Relaxed structures from a DFT study of Ta(CH2) adsorbed on N-terminated ε-TaN(10-11)

They can include metastable forms and reference structures, such as a clean host or a free molecule. Learned potentials proposed many of the starting structures, and made any amorphous part.

A slab (CH2N48Ta49), relaxed in rev-vdW-DF2 with the first 56 atoms held:
100
Lattice="10.7408 0 0 0 10.4199 0 0 0 25" pbc="T T F"
N 3.712 1.023 6
N 9.083 3.628 6
N 3.712 6.233 6
N 9.083 8.838 6
Ta 5.541 0 6.553
Ta 0.17 2.605 6.553
Ta 5.541 5.21 6.553
Ta 0.17 7.815 6.553
Ta 2.224 0 6.961
N 7.594 0.559 6.961
Ta 7.594 2.605 6.961
N 2.224 3.164 6.961
Ta 2.224 5.21 6.961
N 7.594 5.769 6.961
Ta 7.594 7.815 6.961
N 2.224 8.374 6.961
Ta 9.648 0 7.369
Ta 4.277 2.605 7.369
Ta 9.648 5.21 7.369
Ta 4.277 7.815 7.369
N 0.735 1.023 7.922
N 6.106 3.628 7.922
N 0.735 6.233 7.922
N 6.106 8.838 7.922
N 5.292 1.023 8.447
N 10.662 3.628 8.447
N 5.292 6.233 8.447
N 10.662 8.838 8.447
Ta 7.12 0 9
Ta 1.75 2.605 9
Ta 7.12 5.21 9
Ta 1.75 7.815 9
Ta 3.803 0 9.408
N 9.174 0.559 9.408
Ta 9.174 2.605 9.408
N 3.803 3.164 9.408
Ta 3.803 5.21 9.408
N 9.174 5.769 9.408
Ta 9.174 7.815 9.408
N 3.803 8.374 9.408
Ta 0.486 0 9.816
Ta 5.857 2.605 9.816
Ta 0.486 5.21 9.816
Ta 5.857 7.815 9.816
N 2.315 1.023 10.369
N 7.685 3.628 10.369
N 2.315 6.233 10.369
N 7.685 8.838 10.369
N 6.872 1.023 10.894
N 1.501 3.628 10.894
N 6.872 6.233 10.894
N 1.501 8.838 10.894
Ta 8.7 0 11.447
Ta 3.33 2.605 11.447
Ta 8.7 5.21 11.447
Ta 3.33 7.815 11.447
N 0.009 0.549 11.845
Ta 0.014 2.592 11.85
N 5.39 3.165 11.84
Ta 0.026 7.791 11.849
Ta 5.393 0 11.864
Ta 5.39 5.201 11.858
N 0.01 5.753 11.86
N 5.386 8.376 11.858
Ta 7.445 2.592 12.28
Ta 2.063 5.216 12.267
Ta 7.444 7.816 12.27
Ta 2.062 10.409 12.262
N 3.881 1.022 12.786
N 9.269 3.623 12.807
N 3.9 6.236 12.805
N 9.284 8.825 12.787
N 8.431 0.981 13.346
N 3.025 3.617 13.334
N 8.404 6.204 13.342
N 3.053 8.826 13.347
Ta 4.883 2.65 13.864
Ta 10.358 5.196 13.939
Ta 4.983 7.856 13.937
Ta 10.359 10.409 13.916
Ta 6.88 0.005 14.3
N 1.627 0.551 14.335
Ta 1.492 2.571 14.255
N 6.974 3.19 14.318
Ta 6.849 5.246 14.297
N 1.633 5.798 14.32
Ta 1.5 7.811 14.27
N 7.029 8.411 14.332
Ta 3.702 0.066 14.589
Ta 3.728 5.255 14.604
Ta 9.099 7.841 14.596
Ta 9.11 2.545 14.693
N 0.043 3.568 15.145
N 5.369 6.244 15.155
N 0.007 8.782 15.163
N 5.343 1.05 15.332
Ta 6.632 2.361 16.129
C 8.444 2.33 16.941
H 9.349 1.914 17.395
H 8.153 3.32 17.443

A slab (CH2N48Ta49), relaxed in rev-vdW-DF2 with the first 56 atoms held:
100
Lattice="10.7408 0 0 0 10.4199 0 0 0 25" pbc="T T F"
N 3.712 1.023 6
N 9.083 3.628 6
N 3.712 6.233 6
N 9.083 8.838 6
Ta 5.541 0 6.553
Ta 0.17 2.605 6.553
Ta 5.541 5.21 6.553
Ta 0.17 7.815 6.553
Ta 2.224 0 6.961
N 7.594 0.559 6.961
Ta 7.594 2.605 6.961
N 2.224 3.164 6.961
Ta 2.224 5.21 6.961
N 7.594 5.769 6.961
Ta 7.594 7.815 6.961
N 2.224 8.374 6.961
Ta 9.648 0 7.369
Ta 4.277 2.605 7.369
Ta 9.648 5.21 7.369
Ta 4.277 7.815 7.369
N 0.735 1.023 7.922
N 6.106 3.628 7.922
N 0.735 6.233 7.922
N 6.106 8.838 7.922
N 5.292 1.023 8.447
N 10.662 3.628 8.447
N 5.292 6.233 8.447
N 10.662 8.838 8.447
Ta 7.12 0 9
Ta 1.75 2.605 9
Ta 7.12 5.21 9
Ta 1.75 7.815 9
Ta 3.803 0 9.408
N 9.174 0.559 9.408
Ta 9.174 2.605 9.408
N 3.803 3.164 9.408
Ta 3.803 5.21 9.408
N 9.174 5.769 9.408
Ta 9.174 7.815 9.408
N 3.803 8.374 9.408
Ta 0.486 0 9.816
Ta 5.857 2.605 9.816
Ta 0.486 5.21 9.816
Ta 5.857 7.815 9.816
N 2.315 1.023 10.369
N 7.685 3.628 10.369
N 2.315 6.233 10.369
N 7.685 8.838 10.369
N 6.872 1.023 10.894
N 1.501 3.628 10.894
N 6.872 6.233 10.894
N 1.501 8.838 10.894
Ta 8.7 0 11.447
Ta 3.33 2.605 11.447
Ta 8.7 5.21 11.447
Ta 3.33 7.815 11.447
Ta 5.401 5.183 11.848
N 0.003 0.564 11.857
Ta 0.019 2.599 11.855
N 5.388 3.142 11.866
N 0.015 5.766 11.851
Ta 0.026 7.807 11.863
N 5.382 8.37 11.854
Ta 5.376 10.415 11.861
Ta 7.444 2.608 12.272
Ta 2.078 5.212 12.261
Ta 7.435 7.814 12.265
Ta 2.056 10.411 12.274
N 3.879 1.025 12.803
N 9.27 3.627 12.793
N 3.924 6.218 12.783
N 9.267 8.841 12.794
N 3.061 3.615 13.319
N 8.417 6.215 13.332
N 3.072 8.798 13.339
N 8.389 1 13.378
Ta 10.285 0.018 13.917
Ta 4.979 2.574 13.939
Ta 10.341 5.237 13.923
Ta 4.988 7.784 13.927
N 1.583 0.625 14.306
Ta 1.512 2.673 14.266
N 6.993 3.183 14.33
Ta 6.885 5.197 14.269
N 1.67 5.77 14.328
Ta 1.545 7.783 14.29
N 7.003 8.374 14.334
Ta 6.833 10.382 14.272
Ta 9.056 2.655 14.649
Ta 3.73 5.235 14.592
Ta 9.117 7.834 14.587
Ta 3.664 10.361 14.684
N 0.028 3.645 15.128
N 5.356 0.927 15.163
N 5.388 6.165 15.165
N 0.013 8.773 15.376
C 10.03 1.045 15.973
Ta 1.194 10.148 16.122
H 9.329 0.455 16.595
H 10.534 1.824 16.581

A slab (CH2N48Ta49), relaxed in rev-vdW-DF2 with the first 56 atoms held:
100
Lattice="10.7408 0 0 0 10.4199 0 0 0 25" pbc="T T F"
N 3.712 1.023 6
N 9.083 3.628 6
N 3.712 6.233 6
N 9.083 8.838 6
Ta 5.541 0 6.553
Ta 0.17 2.605 6.553
Ta 5.541 5.21 6.553
Ta 0.17 7.815 6.553
Ta 2.224 0 6.961
N 7.594 0.559 6.961
Ta 7.594 2.605 6.961
N 2.224 3.164 6.961
Ta 2.224 5.21 6.961
N 7.594 5.769 6.961
Ta 7.594 7.815 6.961
N 2.224 8.374 6.961
Ta 9.648 0 7.369
Ta 4.277 2.605 7.369
Ta 9.648 5.21 7.369
Ta 4.277 7.815 7.369
N 0.735 1.023 7.922
N 6.106 3.628 7.922
N 0.735 6.233 7.922
N 6.106 8.838 7.922
N 5.292 1.023 8.447
N 10.662 3.628 8.447
N 5.292 6.233 8.447
N 10.662 8.838 8.447
Ta 7.12 0 9
Ta 1.75 2.605 9
Ta 7.12 5.21 9
Ta 1.75 7.815 9
Ta 3.803 0 9.408
N 9.174 0.559 9.408
Ta 9.174 2.605 9.408
N 3.803 3.164 9.408
Ta 3.803 5.21 9.408
N 9.174 5.769 9.408
Ta 9.174 7.815 9.408
N 3.803 8.374 9.408
Ta 0.486 0 9.816
Ta 5.857 2.605 9.816
Ta 0.486 5.21 9.816
Ta 5.857 7.815 9.816
N 2.315 1.023 10.369
N 7.685 3.628 10.369
N 2.315 6.233 10.369
N 7.685 8.838 10.369
N 6.872 1.023 10.894
N 1.501 3.628 10.894
N 6.872 6.233 10.894
N 1.501 8.838 10.894
Ta 8.7 0 11.447
Ta 3.33 2.605 11.447
Ta 8.7 5.21 11.447
Ta 3.33 7.815 11.447
Ta 0.026 2.58 11.85
N 5.393 8.39 11.835
Ta 5.382 0.004 11.855
N 0.008 0.544 11.859
N 5.384 3.167 11.853
Ta 5.393 5.207 11.865
N 0.012 5.757 11.854
Ta 0.016 7.8 11.851
Ta 2.06 0.003 12.264
Ta 7.441 2.597 12.274
Ta 2.067 5.203 12.271
Ta 7.45 7.804 12.256
N 3.893 1.028 12.804
N 9.282 3.608 12.791
N 3.893 6.241 12.788
N 9.276 8.833 12.787
N 8.435 6.175 13.341
N 3.031 8.834 13.331
N 8.387 0.974 13.363
N 3.056 3.623 13.356
Ta 4.978 2.64 13.933
Ta 10.36 5.194 13.923
Ta 4.909 7.874 13.869
Ta 10.35 10.401 13.934
N 7 8.392 14.22
N 1.621 0.583 14.32
Ta 1.506 2.595 14.265
N 7.022 3.192 14.332
Ta 6.905 5.193 14.296
N 1.651 5.781 14.341
Ta 1.509 7.791 14.275
Ta 6.873 0.034 14.444
Ta 3.708 0.058 14.607
Ta 9.103 2.617 14.597
Ta 3.755 5.306 14.598
Ta 9.118 7.755 14.645
N 5.314 1.063 15.181
N 0.016 3.566 15.157
N 0.014 8.758 15.164
N 5.419 6.297 15.325
Ta 6.602 7.834 16.086
C 6.816 9.716 16.76
H 7.821 9.276 17.113
H 6.559 0.186 17.337

A slab (CH2N48Ta49), relaxed in rev-vdW-DF2 with the first 56 atoms held:
100
Lattice="10.7408 0 0 0 10.4199 0 0 0 25" pbc="T T F"
N 3.712 1.023 6
N 9.083 3.628 6
N 3.712 6.233 6
N 9.083 8.838 6
Ta 5.541 0 6.553
Ta 0.17 2.605 6.553
Ta 5.541 5.21 6.553
Ta 0.17 7.815 6.553
Ta 2.224 0 6.961
N 7.594 0.559 6.961
Ta 7.594 2.605 6.961
N 2.224 3.164 6.961
Ta 2.224 5.21 6.961
N 7.594 5.769 6.961
Ta 7.594 7.815 6.961
N 2.224 8.374 6.961
Ta 9.648 0 7.369
Ta 4.277 2.605 7.369
Ta 9.648 5.21 7.369
Ta 4.277 7.815 7.369
N 0.735 1.023 7.922
N 6.106 3.628 7.922
N 0.735 6.233 7.922
N 6.106 8.838 7.922
N 5.292 1.023 8.447
N 10.662 3.628 8.447
N 5.292 6.233 8.447
N 10.662 8.838 8.447
Ta 7.12 0 9
Ta 1.75 2.605 9
Ta 7.12 5.21 9
Ta 1.75 7.815 9
Ta 3.803 0 9.408
N 9.174 0.559 9.408
Ta 9.174 2.605 9.408
N 3.803 3.164 9.408
Ta 3.803 5.21 9.408
N 9.174 5.769 9.408
Ta 9.174 7.815 9.408
N 3.803 8.374 9.408
Ta 0.486 0 9.816
Ta 5.857 2.605 9.816
Ta 0.486 5.21 9.816
Ta 5.857 7.815 9.816
N 2.315 1.023 10.369
N 7.685 3.628 10.369
N 2.315 6.233 10.369
N 7.685 8.838 10.369
N 6.872 1.023 10.894
N 1.501 3.628 10.894
N 6.872 6.233 10.894
N 1.501 8.838 10.894
Ta 8.7 0 11.447
Ta 3.33 2.605 11.447
Ta 8.7 5.21 11.447
Ta 3.33 7.815 11.447
N 0.019 0.574 11.802
Ta 5.388 5.2 11.847
Ta 5.392 10.412 11.847
Ta 0.013 2.607 11.861
N 5.388 3.159 11.859
N 0.012 5.763 11.87
Ta 0.028 7.802 11.867
N 5.378 8.372 11.853
Ta 7.448 2.612 12.278
Ta 2.064 5.209 12.266
Ta 7.436 7.807 12.255
Ta 2.078 10.409 12.258
N 3.921 1.017 12.791
N 9.264 3.635 12.823
N 3.896 6.227 12.786
N 9.274 8.834 12.81
N 8.408 0.983 13.335
N 3.046 3.609 13.334
N 8.411 6.207 13.371
N 3.024 8.79 13.352
Ta 10.373 0.03 13.846
Ta 4.989 2.607 13.942
Ta 10.343 5.204 13.948
Ta 4.953 7.835 13.918
N 1.661 0.579 14.302
Ta 1.514 2.594 14.258
N 6.992 3.213 14.299
Ta 6.845 5.21 14.262
N 1.617 5.824 14.318
Ta 1.453 7.836 14.31
N 6.967 8.386 14.28
Ta 6.955 10.389 14.46
Ta 3.741 0.03 14.598
Ta 3.712 5.25 14.594
Ta 8.993 7.912 14.629
Ta 9.094 2.513 14.697
N 5.345 0.981 15.187
N 0.012 3.541 15.154
N 5.356 6.194 15.156
N 0.006 8.913 15.362
C 8.025 1.258 16.345
Ta 9.458 10.171 16.309
H 7.152 1.923 16.409
H 8.154 0.913 17.426

A slab (CH2N48Ta49), relaxed in rev-vdW-DF2 with the first 56 atoms held:
100
Lattice="10.7408 0 0 0 10.4199 0 0 0 25" pbc="T T F"
N 3.712 1.023 6
N 9.083 3.628 6
N 3.712 6.233 6
N 9.083 8.838 6
Ta 5.541 0 6.553
Ta 0.17 2.605 6.553
Ta 5.541 5.21 6.553
Ta 0.17 7.815 6.553
Ta 2.224 0 6.961
N 7.594 0.559 6.961
Ta 7.594 2.605 6.961
N 2.224 3.164 6.961
Ta 2.224 5.21 6.961
N 7.594 5.769 6.961
Ta 7.594 7.815 6.961
N 2.224 8.374 6.961
Ta 9.648 0 7.369
Ta 4.277 2.605 7.369
Ta 9.648 5.21 7.369
Ta 4.277 7.815 7.369
N 0.735 1.023 7.922
N 6.106 3.628 7.922
N 0.735 6.233 7.922
N 6.106 8.838 7.922
N 5.292 1.023 8.447
N 10.662 3.628 8.447
N 5.292 6.233 8.447
N 10.662 8.838 8.447
Ta 7.12 0 9
Ta 1.75 2.605 9
Ta 7.12 5.21 9
Ta 1.75 7.815 9
Ta 3.803 0 9.408
N 9.174 0.559 9.408
Ta 9.174 2.605 9.408
N 3.803 3.164 9.408
Ta 3.803 5.21 9.408
N 9.174 5.769 9.408
Ta 9.174 7.815 9.408
N 3.803 8.374 9.408
Ta 0.486 0 9.816
Ta 5.857 2.605 9.816
Ta 0.486 5.21 9.816
Ta 5.857 7.815 9.816
N 2.315 1.023 10.369
N 7.685 3.628 10.369
N 2.315 6.233 10.369
N 7.685 8.838 10.369
N 6.872 1.023 10.894
N 1.501 3.628 10.894
N 6.872 6.233 10.894
N 1.501 8.838 10.894
Ta 8.7 0 11.447
Ta 3.33 2.605 11.447
Ta 8.7 5.21 11.447
Ta 3.33 7.815 11.447
Ta 0.015 2.591 11.85
N 5.389 3.18 11.83
N 0.011 0.548 11.85
Ta 5.386 5.213 11.851
N 0.014 5.756 11.858
Ta 0.027 7.794 11.852
N 5.387 8.377 11.858
Ta 5.394 10.417 11.871
Ta 7.445 2.582 12.241
Ta 2.066 5.214 12.272
Ta 7.442 7.813 12.276
Ta 2.063 10.41 12.267
N 3.882 1.023 12.786
N 9.269 3.618 12.79
N 3.907 6.235 12.812
N 9.285 8.828 12.793
N 3.015 3.614 13.339
N 8.409 6.195 13.348
N 8.446 0.99 13.362
N 3.06 8.829 13.353
Ta 4.881 2.648 13.86
Ta 10.345 5.208 13.931
Ta 4.996 7.829 13.947
Ta 10.365 10.409 13.919
N 6.929 3.171 14.174
Ta 6.91 0.005 14.309
N 1.633 0.567 14.341
Ta 1.469 2.592 14.278
N 1.638 5.794 14.321
Ta 1.513 7.805 14.271
N 7.029 8.415 14.335
Ta 6.946 5.203 14.451
Ta 3.727 0.078 14.596
Ta 3.747 5.259 14.612
Ta 9.107 7.831 14.594
Ta 9.011 2.631 14.685
N 10.738 3.58 15.156
N 5.38 6.227 15.192
N 0.017 8.78 15.159
N 5.39 1.058 15.312
Ta 6.531 2.577 16.064
C 7.954 4.122 16.392
H 8.778 4.705 16.811
H 7.357 3.864 17.367
